{"compound": "In2Ga5As7", "space_group": "P1", "system": "neutral Ga vacancy (site 3 of 5), 28-atom cell, from the pure elements", "method": "MACE-MPA-0 (machine-learned potential)", "ΔEf [eV]": 2.21}
{"compound": "CdSe2Zn", "space_group": "#160", "system": "neutral interstitial Cd (Cd_i), 28-atom cell, from the pure elements", "method": "r2SCAN meta-GGA", "ΔEf [eV]": 2.31}
{"compound": "NbWSe4", "space_group": "P-6m2", "system": "neutral Se vacancy (next to 3 W), 24-atom cell, from the pure elements", "method": "MACE-MPA-0 (machine-learned potential)", "remark": "doubtful: it includes the strain energy of another functional's geometry", "ΔEf [eV]": 2.88}
{"compound": "Na3LiAl4O8", "space_group": "C2", "system": "neutral Na vacancy (site 2 of 2), 32-atom cell, from the pure elements", "method": "MACE-MPA-0 (machine-learned potential)", "ΔEf [eV]": 2.88}
{"compound": "MoS8W3", "space_group": "#44", "system": "neutral S-on-W antisite defect (S_W) (site 2 of 2), 24-atom cell, from the pure elements", "method": "r2SCAN+rVV10", "remark": "doubtful: it includes the strain energy of another functional's geometry", "ΔEf [eV]": 6.21}
{"compound": "CGeSi10", "space_group": "#1", "system": "neutral Si vacancy (V_Si) (site 9 of 10), 36-atom cell, from the pure elements", "method": "r2SCAN meta-GGA", "remark": "doubtful: it includes the strain energy of another functional's geometry", "ΔEf [eV]": 3.58}
{"compound": "Sn3SiO8", "space_group": "Cmmm", "system": "neutral O vacancy (next to 1 Si), 24-atom cell, from the pure elements", "method": "WC", "ΔEf [eV]": 3.68}
{"compound": "AlIn2Sb3", "space_group": "#156", "system": "neutral Al vacancy (V_Al), 24-atom cell, from the pure elements", "method": "r2SCAN+D4", "remark": "doubtful: it includes the strain energy of another functional's geometry", "ΔEf [eV]": 2.61}